We ran r²SCAN+rVV10 on TlAg2AlTe4 (I-4) and found that its energy of formation is -0.26 eV per atom.

We ran DFT (r2SCAN) on HfTi2O6 (C2/m) and found that its energy of formation is -3.44 eV per atom.

We ran DFT (r2SCAN) on TlF3 (Immm) and found that its energy of formation is -1.93 eV per atom. In experiments on TlF3 (orthorhombic, Pnma), the formation enthalpy is -573 kJ/mol.

When ZrMn6Sn6 (P6/mmm) is calculated with DFT (r2SCAN), the energy of formation is -0.14 eV per atom.